Formula & Space group & System & Theory & Remark & Result & observed \\
\hline
orthorhombic Cu5Sn2 & Cmcm & - & GGA-PBEsol & - & formation energy 0.0 eV per atom & - \\
trigonal Zr3Tc2Pd & P-3m1 & - & r²SCAN & - & bulk modulus 172 GPa & - \\
tetragonal In2SnSe & I-42d & start: HSE06 & GW (G0W0@HSE06) & - & calculated band gap 0.1 eV & - \\
monoclinic Cs2Na2IrO4 & C2/m & (11-1) facet & r²SCAN & - & ionization potential 2.1 eV & - \\
monoclinic Nd2Ta3Si4 & P21/c & - & r²SCAN & 4f moments left out & net magnetic moment 0.0 μB per atom & - \\
MgSnAsP & Cc & temperature: 300 & r2SCAN+rVV10 & - & lattice thermal conductivity in its best direction at 300 K by the Boltzmann equation in r2SCAN 14.74 W/(m K); mean lattice thermal conductivity with one isotope of each element at 300 K by the Boltzmann equation in r2SCAN 13.15 W/(m K); share of the heat-carrying phonons' scattering that is by four-phonon collisions at 300 K by the Boltzmann equation in r2SCAN 9.2 %; free path beyond which half of the heat is carried at 300 K by the Boltzmann equation in r2SCAN 194.8 nm; lattice thermal conductivity along a at 300 K by the Boltzmann equation in r2SCAN 12.21 W/(m K); lattice thermal conductivity along b at 300 K by the Boltzmann equation in r2SCAN 11.42 W/(m K) & - \\
monoclinic NaBi2FeO6 & P21 & - & r2SCAN+U & - & bulk modulus 118 GPa & - \\
Sr3MgNb2O9 & P-3m1 & - & r²SCAN & - & density 5.32 g/cm³; energy above competing phases 11 meV/atom; cohesive energy 6.23 eV/atom & density = 5.378 g/cm³ (hexagonal perovskite, ceramic, X-ray density) \\